a free-standing (110) film of 6 cation layers cut from tetragonal (P42/nmc) Hf0.5Zr0.5O2, indexed on a 3.6 × 3.6 × 5.2 Å cell, Hf and Zr in alternate planes, with 2 × (O replaced by NH) on each face per 26 Å² cell | LDA on r²SCAN+rVV10 geometries (remark: not checked against measurements; it may have no barrier to the lower form; only metastable) | E_surf (mean of both faces, relative to the crystal and free NH3 and H2O at 0 K): 3.10 J m-2 | energy with respect to the bulk monoclinic (P21/c) phase and isolated NH₃ and H₂O molecules at 0 K: 929.7 meV per cation | surface functionalization energy per O replaced by NH (from the bare film, reactant NH₃, byproduct H₂O, negative if downhill): 0.744 eV
free-standing (100) slab of monoclinic (P21/c) ZrO₂ with 6 cation layers, adsorbate density 3 H₂O/28 Å² on each face | LDA on r²SCAN+rVV10 geometries (remark: the same calculation in r2SCAN+rVV10 missed its lab check) | E_surf (mean of both faces, relative to the crystal and free H2O at 0 K): -0.93 J m-2 | reaction energy per H₂O taken up by the bare film (negative if exothermic): -1.584 eV